rev-vdW-DF2 gives Ge2As2Te5 [P-3m1] (at 0.5 GPa) (remark: doubtful: the gap is so narrow that the bands may be inverted) a mean electron effective mass of 0.08 m_e. HSE06@PBE gives tetragonal CdSnO2 [P4mm] a theoretical smallest direct gap of 1.490 eV. DFT (PBEsol) predicts that trigonal ScLuTi2O6 [P-3m1] (under 5 GPa pressure) has a net magnetic moment of 0.10 μB/atom. DFT (PBE) predicts that tetragonal La2NiZn10 [I4/mmm] has a lattice constant a of 4.304 Å and a lattice constant c of 26.38 Å. DFT (PBE) gives orthorhombic TiAl2 [Cmmm] (+1% uniaxial deformation along [010]) a longest distance from Ti to its first shell of neighbours of 3.034 Å and a mean transverse strain of -0.221 %. DFT-LDA gives orthorhombic ordered In0.5Al0.5P0.5Sb0.5 [Pmm2] (-3% uniaxial deformation along [001]) a lowest optical phonon at the zone centre (negative if imaginary) of 63.88 cm⁻¹. PBEsol+U predicts that tetragonal ordered Ba0.5Sr0.5TiO3 [P4/mmm] has a volume of 12.4 Å³/atom. DFT-LDA gives orthorhombic lead monoxide [Cmce] a hole mass (harmonic mean over directions) of 2.084 m_e.